compound, space group, functional, remark, result
TiZrHfSe6, "P312, trigonal", vdW-DF-cx, -, enthalpy of formation -1.27 eV/atom
Ag2SrBaSe3, "Cm, monoclinic", SevenNet-0 (machine-learned potential), -, enthalpy of formation -1.21 eV/atom
Tl2PdHgCl6, C2/m, DFT-LDA, without LO-TO splitting, top zone-centre optical mode 351 cm⁻¹
1T-NbS2, P-3m1, r2SCAN+D3(BJ), -, V/N 19.3 Å^3/atom